Simulation summary

[PBEsol] CdSc2O4 (Fd-3m), under 4 GPa pressure: average electron effective mass = 0.36 m₀
[DSH] Rb6H4ClF (C2/m), at the lattice parameters of K6H4ClF: calculated bandgap = 6.35 eV